First-principles data

1. H2 Mg1 (space group P3̄1m, no. 162): hybrid DFT (HSE06) calculated energy band gap 4.90 eV
2. C3 Nb2 Zr1 (space group P3̄m1, no. 164): DFT (r2SCAN) formation enthalpy -0.75 eV atom⁻¹